DFT results

DFT (PBEsol) gives tetragonal Ga<sub>2</sub>YLaO<sub>6</sub> (P4/mmm, no. 123) a C<sub>33</sub> of 350.4 GPa, a C<sub>44</sub> of 102.2 GPa, a Poisson's ratio (Voigt–Reuss–Hill average) of 0.270, a speed of sound (longitudinal, polycrystalline) of 7.042 km/s, a v<sub>t</sub> (polycrystal) of 3.952 km/s and a Debye temperature (elastic) of 585.1 K.
DFT (PBEsol) gives Mg2SSe (P3m1) a C<sub>33</sub> of 73.38 GPa, a C<sub>44</sub> of 15.30 GPa, a Poisson's ratio (Voigt–Reuss–Hill average) of 0.361, a speed of sound (longitudinal, polycrystalline) of 5.205 km/s, a v<sub>t</sub> (polycrystal) of 2.426 km/s and a Debye temperature (elastic) of 281.0 K.
DFT-LDA gives 2H-CuAlO2 (P63/mmc) a C<sub>33</sub> of 635.2 GPa, a C<sub>44</sub> of 40.44 GPa, a Poisson's ratio (Voigt–Reuss–Hill average) of 0.306, a speed of sound (longitudinal, polycrystalline) of 7.713 km/s, a v<sub>t</sub> (polycrystal) of 4.078 km/s and a Debye temperature (elastic) of 637.4 K.
rVV10 predicts that hexagonal Mo<sub>3</sub>WTe<sub>8</sub> (P-6m2, no. 187) has a C<sub>33</sub> of 49.97 GPa and a C<sub>44</sub> of 16.52 GPa.
DFT (PBEsol) gives wurtzite AlP a C<sub>33</sub> of 172.2 GPa and a C<sub>44</sub> of 36.13 GPa.
PBE+D3(BJ) predicts that trigonal NbSSe (P-3m1, no. 164) has a C<sub>33</sub> of 61.69 GPa, a C<sub>44</sub> of 20.21 GPa and a Poisson's ratio (Voigt–Reuss–Hill average) of 0.225.
r2SCAN meta-GGA gives tetragonal GaSr<sub>2</sub>SbO<sub>6</sub> (P4/mmm, no. 123) (on the lattice of Ba2GaSbO6) a C<sub>33</sub> of 163.5 GPa, a C<sub>44</sub> of 82.97 GPa, a Poisson's ratio (Voigt–Reuss–Hill average) of 0.208, a speed of sound (longitudinal, polycrystalline) of 6.221 km/s, a v<sub>t</sub> (polycrystal) of 3.779 km/s and a Debye temperature (elastic) of 525.0 K.
DFT (PBE) predicts that trigonal InScYN<sub>3</sub> (P3m1, no. 156) has a C<sub>33</sub> of 325.8 GPa, a C<sub>44</sub> of 79.06 GPa, a Poisson's ratio (Voigt–Reuss–Hill average) of 0.262, a speed of sound (longitudinal, polycrystalline) of 6.957 km/s, a v<sub>t</sub> (polycrystal) of 3.950 km/s and a Debye temperature (elastic) of 554.8 K.
DFT (PBEsol) gives rhombohedral GaInNAs (R3m, no. 160) a C<sub>33</sub> of 179.2 GPa and a C<sub>44</sub> of 31.14 GPa.
DFT (PBEsol) predicts that rhombohedral NbTaNa<sub>2</sub>O<sub>6</sub> (R3, no. 146) has a C<sub>33</sub> of 220.7 GPa, a C<sub>44</sub> of 51.85 GPa, a Poisson's ratio (Voigt–Reuss–Hill average) of 0.279, a speed of sound (longitudinal, polycrystalline) of 6.100 km/s, a v<sub>t</sub> (polycrystal) of 3.376 km/s and a Debye temperature (elastic) of 490.7 K.
DFT (PBEsol) gives rhombohedral Hf<sub>2</sub>ZnCdO<sub>6</sub> (R3, no. 146) a C<sub>33</sub> of 191.7 GPa, a C<sub>44</sub> of 28.54 GPa, a Poisson's ratio (Voigt–Reuss–Hill average) of 0.370, a speed of sound (longitudinal, polycrystalline) of 5.039 km/s, a v<sub>t</sub> (polycrystal) of 2.291 km/s and a Debye temperature (elastic) of 334.6 K.
DFT (PBEsol) gives trigonal SiGe (P3m1, no. 156) a C<sub>33</sub> of 188.8 GPa, a C<sub>44</sub> of 43.27 GPa, a Poisson's ratio (Voigt–Reuss–Hill average) of 0.230, a Vickers hardness predicted by an empirical model of 8.111 GPa, a speed of sound (longitudinal, polycrystalline) of 6.237 km/s and a v<sub>t</sub> (polycrystal) of 3.696 km/s.